optB88-vdW gives ZnCdAl2Br8 (P1) a me* of 0.57 mₑ.

r²SCAN gives Ca2Al7GaO14 (P1, #1) (remark: doubtful) a harmonic mean of the directional hole effective masses of 1.751 mₑ.

GGA-PBEsol gives CsAsTe2 (R3m, #160) (remark: doubtful) a static dielectric constant of 41.9.

HSE gives AlB2-type HfB2 (P6/mmm) (-3% uniaxial strain along [11-20]) a lowest optical phonon frequency at Γ (imaginary shown as negative) of 449.4 cm-1.